## HfNbCN (space group R3m), +1.5% biaxial strain in the (0001) plane
PBEsol results
strain normal to the (0001) plane: -1.135 %

## Sc4BN5 (space group #12)
PET-MAD-S 1.6 (machine-learned potential) results
formation energy: -1.38 eV per atom

## CsCl-type RbF
LDA results
energy relative to the rocksalt structure: 46.50 meV/atom

## Co2Ag2Al3 (space group #8)
PET-OMat-S (machine-learned potential) results
volume: 14.7 Å³ per atom